Computed values

dissociation of adsorbed SiF$_{3}$CH$_{3}$ into adsorbed CH$_{3}$ and SiF$_{3}$ on Si/Ti-terminated C54-TiSi$_{2}$(131) (axis setting a < b < c)
functional: rev-vdW-DF2
remark: DFT didn't follow the whole path
C-Si distance in the transition state (breaking bond): 2.43 Å
magnitude of the transition state's imaginary frequency (rigid slab): 144 cm-1
net Bader charge on the adsorbate in the transition state: -0.81 e
zero-point correction to the forward barrier: -0.08 eV